First-principles data

According to r2SCAN meta-GGA, Mn$_2$Co$_2$Ir$_2$AlSi (space group P$\bar{4}$m2, No. 115) has an average Mn Bader charge of 0.78 e, an average Co Bader charge of -0.20 e, an average Ir Bader charge of -2.01 e, an average Al Bader charge of 2.09 e and an average Si Bader charge of 0.77 e. At the r2SCAN meta-GGA level, Ti$_2$Co$_3$Ga$_2$ (space group R$\bar{3}$m, No. 166) shows an average Ti Bader charge of 1.35 e, an average Co Bader charge of -0.91 e and an average Ga Bader charge of 0.01 e. At the r2SCAN meta-GGA level, CaPd$_3$P$_2$ (space group C2/m, No. 12) shows an average Ca Bader charge of 1.44 e, an average Pd Bader charge of -0.20 e and an average P Bader charge of -0.42 e. According to r2SCAN meta-GGA, Ca$_3$Mg$_2$Al$_7$ (space group R$\bar{3}$m, No. 166) has an average Ca Bader charge of 1.29 e, an average Mg Bader charge of 1.37 e and an average Al Bader charge of -0.95 e. According to r2SCAN meta-GGA, YbCdP$_2$O$_7$ (space group P$\bar{1}$, No. 2) has an average Yb Bader charge of 1.79 e, an average Cd Bader charge of 1.38 e, an average P Bader charge of 3.86 e and an average O Bader charge of -1.56 e. According to r2SCAN meta-GGA, SrIn2Ge (space group P21/m) has an average Sr Bader charge of 1.39 e, an average In Bader charge of -0.26 e and an average Ge Bader charge of -0.86 e. According to r2SCAN+rVV10, KLiHfCl$_6$ (space group P$\bar{3}$1c, No. 163) has an average K Bader charge of 0.88 e, an average Li Bader charge of 0.91 e, an average Hf Bader charge of 2.52 e and an average Cl Bader charge of -0.72 e. At the r2SCAN meta-GGA level, Pt$_6$Zn$_5$Ge (space group Immm, No. 71) shows an average Pt Bader charge of -0.69 e, an average Zn Bader charge of 0.69 e and an average Ge Bader charge of 0.74 e. At the r2SCAN+rVV10 level, MgZnTe2 (space group Cm) shows an average Mg Bader charge of 1.60 e, an average Zn Bader charge of 0.63 e and an average Te Bader charge of -1.11 e. At the r2SCAN meta-GGA level, MgZn$_2$Al$_6$ (space group C2/m, No. 12) shows an average Mg Bader charge of 1.55 e, an average Zn Bader charge of -0.69 e and an average Al Bader charge of -0.03 e. At the r2SCAN+rVV10 level, C12H12Cu2N8 (space group P21/c) shows an average Cu Bader charge of 0.82 e, an average C Bader charge of 0.75 e, an average N Bader charge of -1.42 e and an average H Bader charge of 0.05 e. According to r2SCAN meta-GGA, Ca$_3$Ta$_3$MoN$_8$ (space group R$\bar{3}$m, No. 166) has an average Ca Bader charge of 1.44 e, an average Ta Bader charge of 2.51 e, an average Mo Bader charge of 1.81 e and an average N Bader charge of -1.70 e. According to r2SCAN+U, brownmillerite Sr$_2$Fe$_2$O$_5$ (space group Ima2, No. 46) has an average Sr Bader charge of 1.60 e, an average Fe Bader charge of 1.80 e and an average O Bader charge of -1.36 e. According to r2SCAN+rVV10, C$_2$H$_6$ClNO$_4$S$_2$ (space group P2$_1$/c, No. 14) has an average C Bader charge of -0.20 e, an average H Bader charge of 0.13 e, an average O Bader charge of -1.36 e, an average N Bader charge of -1.05 e, an average S Bader charge of 2.99 e and an average Cl Bader charge of 0.14 e. At the r2SCAN+rVV10 level, BaAl2Se4 (space group I422) shows an average Ba Bader charge of 1.52 e, an average Al Bader charge of 2.23 e and an average Se Bader charge of -1.50 e. According to r2SCAN meta-GGA, Pt$_2$Sn (space group Pnma, No. 62) has an average Pt Bader charge of -0.55 e and an average Sn Bader charge of 1.10 e.